gaseous GaH(NH2)⁺, singlet, cation of: amidohydridogallium; ωB97X-D3(BJ); charge on the Ga atom from Hirshfeld population analysis (HPA): 0.94 e; Hirshfeld partial charge on the terminal hydrogen bound to the central gallium: 0.02 e; Hirshfeld partial charge on the amido ligand: 0.04 e
gaseous GaHBr2⁺, doublet, cation of: dibromohydridogallium; ωB97X-D3(BJ); charge on the Ga atom from Hirshfeld population analysis (HPA): 0.64 e; charge on the H atom from Hirshfeld population analysis (HPA): 0.01 e; Hirshfeld net atomic charge on each bromine: 0.18 e; Ga Hirshfeld spin population: 0.01; H Hirshfeld spin population: 0.00; unpaired spin population on each bromine from Hirshfeld analysis: 0.50
gaseous GaMe2(AsH3), name: (arsine)dimethylgallium; ωB97X-D3(BJ); charge on the Ga atom from Hirshfeld population analysis (HPA): 0.19 e; stockholder (Hirshfeld) charge on each methyl ligand: -0.19 e; Hirshfeld charge on the arsine ligand: 0.19 e; Ga Hirshfeld spin population: 0.68; Hirshfeld spin population on each methyl ligand: 0.09; Hirshfeld spin population on the arsine ligand: 0.14
gaseous GaMe3(OH2)⁺, doublet, cation of: aquatrimethylgallium; ωB97X-D3(BJ); charge on the Ga atom from Hirshfeld population analysis (HPA): 0.56 e; lowest net Hirshfeld charge of an individual CH₃ ligand: -0.04 e; max. Hirshfeld charge on one Me ligand: 0.23 e; Hirshfeld charge on the aqua ligand: 0.30 e; Ga Hirshfeld spin population: 0.13; min. Hirshfeld spin on one Me ligand: 0.05